Simulation summary

1. wurtzite AlN (P63mc), Ge on Al's site next to S on N's site, charge -1, spin 1/2, about Cs symmetry: r2SCAN on HSE06 geometries net spin on all the Al atoms 0.23 electrons, net spin on all the Ge atoms 0.40 electrons, net spin on all the N atoms 0.23 electrons, net spin on all the S atoms 0.13 electrons
2. α-Al2O3, Zr–H defect pair (Zr_{Al}–H_{i}), charge +1, spin 1/2, about C1 symmetry: PBEsol on HSE06 geometries (remark: this charge is never the stable one) net spin on all the Al atoms 0.02 electrons, net spin on all the H atoms 0.49 electrons, net spin on all the O atoms 0.37 electrons, net spin on all the Zr atoms 0.12 electrons